{"formula": "NiSi (MnP prototype), (101) twin boundary, N interstitial", "case": "solute concentration at the boundary of 1 atom/1.01 nm²", "xc": "RPBE", "remark": "not checked against measurements; the fracture surfaces are metastable", "change in Griffith work of interfacial separation per solute atom (Rice-Wang, negative if embrittling), solute at the energetically preferred site on either fracture surface [eV]": -0.76}
{"formula": "Ru at the Ir(111)/bilayer graphene coincidence interface", "case": "one solute atom per 0.83 nm², matched at 13:16 surface cells, rotated by 13.9°, graphene strained by -0.5% and -0.5%", "xc": "rev-vdW-DF2", "remark": "the same calculation in r2SCAN missed its lab check; an idealized interface, with no sites tried inside the graphene", "Rice-Wang strengthening energy per solute atom (negative if embrittling) with the solute on the graphene fracture surface [eV]": 5.54}
{"formula": "Mg segregant at the Ti-terminated Ru(0001)/TiN(111) coincidence interface", "case": "one solute atom per 1.01 nm², with TiN strained 0.3% and 0.3% to fit a 16:13 surface-cell match at 13.9° rotation", "xc": "RPBE", "remark": "the same calculation in r2SCAN missed its lab check; an idealized interface, with no sites tried inside the TiN; the conductor would break within itself first", "Rice-Wang ΔW_sep per solute, solute retained on the cleaved Ru surface (< 0 embrittling) [eV]": -1.28}
{"formula": "interstitial C at the coincident interface between θ-phase CuAl₂(001) with Al termination and WC-prototype TaN(0001) with N termination", "case": "one solute atom per 1.08 nm², with TaN strained 0.1% and -3.7% to fit a 3:15 surface-cell match at 15° rotation", "xc": "r²SCAN", "remark": "this method missed its lab check; an idealized interface, with no sites tried inside the TaN; the fracture surfaces are metastable; the conductor would break within itself first", "Rice-Wang embrittlement energy per solute atom, signed negative for embrittlers and positive for cohesion enhancers, solute ending up on the TaN fracture surface [eV]": 0.20, "change in work of separation per unit area, solute on the TaN fracture surface [J/m^2]": 0.03}
{"formula": "Mn at the Σ11 symmetric tilt grain boundary of bcc Mo with boundary plane (332) and tilt axis [1-10]", "case": "solute concentration at the boundary of 1 atom/0.93 nm²", "xc": "r²SCAN", "remark": "only its sign was checked against measurements", "change in Griffith work of interfacial separation per solute atom (Rice-Wang, negative if embrittling), solute at the energetically preferred site on either fracture surface [eV]": -0.45, "work of separation with solute minus that without, per area (solute at the most stable site of either fracture surface) [J/m^2]": -0.08}
{"formula": "Ru_Co at the coincidence interface of B20 CoSi(001) with O-terminated α-quartz SiO₂(0001)", "case": "one solute atom per 1.54 nm², with SiO₂ strained 2.9% and 1.8% to fit a 8:7 surface-cell match at 0° rotation", "xc": "GGA-PBEsol", "remark": "the same calculation in r2SCAN missed its lab check; an idealized interface, with no sites tried inside the SiO2; the partner has distorted; the host has moments that may be an artifact; the interface was relaxed in a higher electronic state; the conductor would break within itself first; the fracture surfaces are metastable; the bare oxygen-rich face may have a lower form", "Rice-Wang embrittlement energy per solute atom, signed negative for embrittlers and positive for cohesion enhancers, solute ending up on the CoSi fracture surface [eV]": -0.16}
{"formula": "Cr at the Σ11 (113)[1-10] symmetric tilt grain boundary in fcc Rh", "case": "one solute atom per 0.84 nm²", "xc": "RPBE", "remark": "only its sign in r2SCAN was checked against measurements", "change in Griffith work of interfacial separation per solute atom (Rice-Wang, negative if embrittling), solute at the energetically preferred site on either fracture surface [eV]": -0.08}
{"formula": "antimony at the coincidence interface joining the (111) face of copper to the tantalum-terminated (0001) face of trigonal Ta₂N", "case": "one solute atom per 0.72 nm², with Ta₂N strained -1.2% and -1.2% to fit a 13:9 surface-cell match at 13.9° rotation", "xc": "r²SCAN", "remark": "this method missed its lab check; an idealized interface, with no sites tried inside the Ta2N; the conductor would break within itself first", "Rice-Wang ΔW_sep per solute, solute retained on the cleaved Cu surface (< 0 embrittling) [eV]": -1.67, "areal change in interface separation energy caused by the solute, solute left on the Cu surface [J/m^2]": -0.37}
{"formula": "Sb-doped Cu(111)/bcc Ta(110) coincidence interface", "case": "Γ = 1/0.78 atoms/nm², 14:10 interface supercell, twisted by 10.2°, Ta lattice strained 3.1% and -2.7%", "xc": "r²SCAN", "remark": "this method missed its lab check; an idealized interface, with no sites tried inside the Ta; the conductor would break within itself first", "Rice-Wang ΔW_sep per solute, solute retained on the cleaved Ta surface (< 0 embrittling) [eV]": -1.99, "areal change in interface separation energy caused by the solute, solute left on the Ta surface [J/m^2]": -0.41}
{"formula": "Sb at the coincidence boundary between Cu (111) and Ru (0001)", "case": "Γ = 1/0.72 atoms/nm², 13:12 interface supercell, twisted by 16.1°, Ru lattice strained -2.7% and -2.7%", "xc": "GGA-PBEsol", "remark": "the same calculation in r2SCAN missed its lab check; an idealized interface, with no sites tried inside the Ru; the conductor would break within itself first", "Rice-Wang ΔW_sep per solute, solute retained on the cleaved Cu surface (< 0 embrittling) [eV]": -1.32}
{"formula": "interstitial F at the coincidence interface of C54 TiSi2(001) with two sheets of graphene", "case": "solute density 1 per 0.59 nm², commensurate at 1:4 surface cells, rotated through 0.1°, graphene lattice strained by -2.8% and -3.4%, axes labelled so a < b < c", "xc": "rev-vdW-DF2", "remark": "the same calculation in r2SCAN missed its lab check; an idealized interface, with no sites tried inside the graphene; the fracture surfaces are metastable", "Rice-Wang embrittlement energy per solute atom, signed negative for embrittlers and positive for cohesion enhancers, solute ending up on the TiSi₂ fracture surface [eV]": -1.03}
{"formula": "F in the symmetric tilt Σ3(111)/[1-10] GB of fcc Al", "case": "solute concentration at the boundary of 1 atom/0.83 nm²", "xc": "GGA-PBEsol", "remark": "only its sign in r2SCAN was checked against measurements", "solute-induced change in the work of separation per solute atom in the Rice-Wang model, solute staying where cleavage leaves it (negative = embrittling) [eV]": -1.24}